Computed values

compound; case; theory; remark; increase in resistance-area product over the clean boundary [fΩ m²]; RA [fΩ m²]; electron reflection coefficient R (mean) [%]; area-normalised Landauer conductance, G/A [×10¹⁵ S/m²]
silicon-containing Σ = 7 (321)[-111] symmetrical tilt boundary in face-centred cubic Cu; solute in place of Cu, solute density per area 4.18 nm⁻²; r²SCAN + Landauer transport; "this method missed its lab check on pure metals' clean boundaries; may not be converged"; 0.186; 0.342; 28.1; 0.8212
Si solute at the bcc W Σ7 (321)[-111] STGB; solute in place of W, solute density per area 5.32 nm⁻²; LAK + Landauer transport; "the same calculation in r2SCAN missed its lab check on pure metals' clean boundaries; the solute changed the boundary's structure; may not be converged"; 0.38; 1.75; 56.0; 0.3193
Zn at the grain boundary of a Σ5 (001) twist bicrystal of fcc Rh; solute in place of Rh, solute density per area 1.38 nm⁻²; PBEsol + Landauer transport; "the same calculation in r2SCAN missed its lab check on pure metals' clean boundaries; may not be converged"; 0.035; 0.456; 51.9; 1.138
Cu at the grain boundary of a Σ5 (001) twist bicrystal of fcc Ir; solute in place of Ir, solute density per area 1.35 nm⁻²; LAK + Landauer transport; "the same calculation in r2SCAN missed its lab check on pure metals' clean boundaries; may not be converged"; 0.069; 0.692; 58.0; 0.8374